monoclinic lithium hexatitanate in C2/m, N substitutional on O (site 2 of 7), 3.85% N-doped by PBEsol+U => total spin moment per cell 1 Bohr magnetons, largest local magnetic moment (spin contribution) 0.535 Bohr magnetons
Na2Cu3Ge4O12 in P-1, Si substituting for Ge (5-fold site), 1 in 8 by DFT (PBEsol) (remark: not the ground state) => total spin moment per cell 6 Bohr magnetons, largest local magnetic moment (spin contribution) 0.617 Bohr magnetons
γ′-Ni3Al in Pm-3m, Au substituting for Al, 1 in 8 by r2SCAN+rVV10 (remark: doubtful) => total spin moment per cell 8.496 Bohr magnetons
orthorhombic ZnSnSiO5 in Amm2, neutral Zn-on-Sn antisite, 48-atom simulation cell by WC => total spin moment per cell 1.997 Bohr magnetons, largest local magnetic moment (spin contribution) 0.478 Bohr magnetons